Calculated properties

Q: What does r2SCAN+U give for Rb2BaPu2O7 (space group I4/mmm)?
A: The first-neighbor distance r(Pu–O) is 1.97 Å, the first-neighbor distance r(Rb–O) is 2.85 Å and the first-neighbor distance r(Ba–O) is 2.94 Å.

Task: estimate the DFT (r2SCAN) result for hexagonal Sr2NiZn2P3 (space group P63/mmc).
Answer: first-neighbor distance r(Ni–P) 2.32 Å, first-neighbor distance r(Zn–P) 2.42 Å and first-neighbor distance r(Sr–P) 3.05 Å

Q: What does r2SCAN+U give for triclinic PbCoHBP2O9 (space group P-1)?
A: The first-neighbor distance r(H–O) is 0.96 Å, the first-neighbor distance r(B–O) is 1.46 Å, the first-neighbor distance r(P–O) is 1.52 Å, the first-neighbor distance r(Co–O) is 2.04 Å and the first-neighbor distance r(Pb–O) is 2.48 Å.

Q: What does DFT (r2SCAN) give for monoclinic Cu6Au2Zn (space group C2/m)?
A: The shortest Cu–Cu bond length is 2.41 Å, the first-neighbor distance r(Cu–Zn) is 2.50 Å and the first-neighbor distance r(Au–Zn) is 2.61 Å.

Task: estimate the DFT (r2SCAN) result for tetragonal KAgAu2F8 (space group I-4).
Answer: first-neighbor distance r(Au–F) 1.93 Å, first-neighbor distance r(Ag–F) 2.41 Å and first-neighbor distance r(K–F) 2.65 Å

Task: estimate the DFT (r2SCAN) result for orthorhombic Ag2Au4Sn (space group Cmmm).
Answer: shortest Au–Au bond length 2.78 Å, first-neighbor distance r(Ag–Au) 2.81 Å and first-neighbor distance r(Au–Sn) 2.85 Å

Q: What does DFT (r2SCAN) give for orthorhombic Ba2MgAgZn2 (space group Ibam)?
A: The first-neighbor distance r(Ag–Zn) is 2.77 Å, the first-neighbor distance r(Mg–Zn) is 2.78 Å and the first-neighbor distance r(Ba–Zn) is 3.42 Å.

Q: What does DFT (r2SCAN) give for CsTmO2 (space group R-3m)?
A: The first-neighbor distance r(Tm–O) is 2.29 Å and the first-neighbor distance r(Cs–O) is 3.06 Å.

Q: What does r2SCAN+U give for monoclinic Rb2KCeBr6 (space group P21/c)?
A: The first-neighbor distance r(Ce–Br) is 2.91 Å, the first-neighbor distance r(K–Br) is 3.22 Å and the first-neighbor distance r(Rb–Br) is 3.44 Å.

Task: estimate the DFT (r2SCAN) result for Ca8Rh4B (space group Fd-3m).
Answer: first-neighbor distance r(Rh–B) 2.06 Å, first-neighbor distance r(Ca–B) 2.95 Å and first-neighbor distance r(Ca–Rh) 2.98 Å

Q: What does r2SCAN+rVV10 give for C19H17NO2 (space group P-1)?
A: The first-neighbor distance r(C–H) is 1.08 Å, the first-neighbor distance r(C–O) is 1.21 Å, the shortest C–C bond length is 1.33 Å and the first-neighbor distance r(C–N) is 1.39 Å.

Task: estimate the DFT (r2SCAN) result for monoclinic Mg6In5Sb (space group P2/m).
Answer: first-neighbor distance r(Mg–In) 3.14 Å and first-neighbor distance r(Mg–Sb) 3.16 Å